DFT results

When cubic Cl12 Cs4 Pb3 Sn1 (Im-3m) is calculated with PBE+D3(BJ) (remark: doubtful: it includes the strain energy of another functional's geometry), the mixing energy relative to CsPbCl3 and CsSnCl3 in the Pm-3m structure is 0.827 meV/atom.
We ran PBEsol+D3(BJ) on Cs2SnPbCl6 (P4/mmm) (remark: doubtful: it includes the strain energy of another functional's geometry) and found that its mixing energy relative to CsPbCl3 and CsSnCl3 in the Pm-3m structure is 1.120 meV/atom.
We ran PBEsol on cubic Cl12 Cs4 Pb1 Sn3 (Im-3m) (remark: doubtful: the cell and its end members may not have kept one structure) and found that its mixing energy relative to CsPbCl3 and CsSnCl3 in the Pm-3m structure is 0.878 meV/atom.